First-principles data

| formula | case | theory | remark | result |
|---|---|---|---|---|
| a shorted capacitor of polar (Pca21) Hf0.5Zr0.5O2 (001) between Mo(110) electrodes | 8 cation planes thick, ordered alloy, bcc Mo strained to fit the film, abrupt single-domain model, polarization counted from cubic fluorite, with Ti in place of the metal of the electrode's first plane at its top interface, polarized away from the top interface, at the interface that the polarization points toward | r2SCAN+rVV10 | not checked against measurements | areal density of contacts between oxygen in the film and molybdenum in the electrode 11.4 per nm²; smallest interatomic separation between film-side O and electrode-side Mo 2.12 angstrom; mean contact distance between the film's oxygen and the electrode's molybdenum atoms 2.18 angstrom; areal density of contacts between zirconium in the film and molybdenum in the electrode 13.9 per nm²; smallest interatomic separation between film-side Zr and electrode-side Mo 2.79 angstrom; mean contact distance between the film's zirconium and the electrode's molybdenum atoms 3.17 angstrom |
| HfF4(100) | ligand transfer F* + HCOOH → HCOO* + HF, which hands HCOO to a top Hf atom (originally bonded to 6 F), simulation cell with a 1.52 nm² cross-section parallel to the surface | transition-state theory on rev-vdW-DF2//r2SCAN+rVV10 | r2SCAN+rVV10 missed its lab check on barriers; the products lie above the transition state | lg(r/s⁻¹) per free surface site at 350 °C, starting from the gas at a pressure of 1 Torr 2.1; base-10 logarithm of the forward rate constant in s⁻¹ at 150 °C, with the adsorbed state as the initial state -0.9; base-10 logarithm of the forward rate constant in s⁻¹ at 250 °C, with the adsorbed state as the initial state 1.7; base-10 logarithm of the forward rate constant in s⁻¹ at 350 °C, with the adsorbed state as the initial state 3.4 |
| amorphous In-Zn-O with In:Zn = 1:1 | In atom (bonded to 5 O at 2.08 to 2.20 Å), pristine structure from quench run 7 | r2SCAN with semicore states | such values missed their lab check, which had only other elements; a learned potential made the glass | QCC C_Q for In-115 318 MHz |
| Si(110), with one H on each top Si atom | C atom (in C5H3F6O2; bonded to H, O and 2 C) of reacted hexafluoroacetylacetone (enol) (turned into C5H3F6O2 (with H from the slab, on Si)), coverage 0.80 per nm² | PBEsol ΔSCF on r2SCAN+rVV10 geometries | its lab check passed, but had no case like this; other products may be lower | C 1s BE (vs. E_vac of the adsorbate-free surface, one-point calibration to experiment) 291.95 eV |
| adsorbed SiH3SiHSiH3 on the Si-terminated (111) surface of C54-phase TiSi2 at a CH3 precoverage of 10.3 nm⁻² | 1.36 nm² of surface per periodic cell | rev-vdW-DF2 | the surface itself rearranges; the layer has a lower arrangement that the search missed; may include a further rebuilding of the surface | maximum Si–H bond distance in the adsorbate 1.52 angstrom; intramolecular Si–Si bond length of the adsorbed species 2.35 angstrom |
| Zn-site-doped InGaZnO4 (R3m, Sb/(Sb + Zn) = 4 at.%, N_Sb = 4.9×10²⁰ cm⁻³) | Ga and Zn ordered into separate layers, periodic C1h impurity centers in the neutral charge state, lattice vectors from r2SCAN before doping, SOC off | r²SCAN | not checked against measurements | change in VBM energy due to doping, with the host atom cores as reference -0.031 eV; unfolded spectral weight of the valence band maximum 89 %; antimony character of the valence band edge 0.0 %; conduction-band shift ΔEc relative to the undoped crystal, aligned at the host cores 0.267 eV; spectral weight retained by the conduction band edge 67 %; projection of the CBM state onto Sb 9.9 % |
| (101)-oriented alpha-cristobalite SiO2 with 4.9 Q3 Si-OH surface sites per nm² | band of the O-H stretch of hydrogen-bonded OH bonded to Si (one mode per cell) at the reacting site before the step O-HfCl3* + iPrOH → O-HfCl2(OiPr)* + HCl (earlier: HfCl4 binds at O-H and loses Cl as HCl), cell covering 1.6 square nanometres | r2SCAN+rVV10 | not checked against measurements | IIR per cell (E ⊥ surface) 110 km/mol |
| cubic ZnS | H replacing S (HS) | HSE | this method missed its lab check | most positive stable charge state 1 e; lower end of the stable charge-state range -1 e |